WTi₂Al₃ [#38], lattice parameters set to WTi₂Si₃ values by PBEsol → theoretical electronic band gap 0.00 eV
VB4 [Immm] by HISS → bulk modulus K 286 GPa
Ti₄TaC₅ [#87], under 15 GPa by LDA → cell volume per atom 9.5 A^3/atom
TiNbO₄ [#12] by SevenNet-0 (machine-learned potential) (remark: without LO-TO splitting) → ω_max(Γ) 700 cm⁻¹
KHSO₃ [#2] by MACE-MPA-0 (machine-learned potential) → ΔE_f -1.57 eV atom⁻¹
Sr₄ZnO₅ [#79], lattice parameters set to Ca₄ZnO₅ values by PBEsol → theoretical direct band gap 3.166 eV
C₁₈H₁₀Se₄ [#2] by HISS → theoretical electronic band gap 1.17 eV
RuCu₃Al₄ [#65] by MACE-MPA-0 (machine-learned potential) → lowest zone-centre optic mode frequency (negative when imaginary) 100.5 cm⁻¹